r2SCAN+rVV10 predicts that Al₂Cr₂Se₅ in R3̄m, #166 has an average volume per atom of 22.3 Å³/atom.
r2SCAN+rVV10 predicts that Al2Te3 in P-3m1 has an average volume per atom of 33.0 Å³/atom.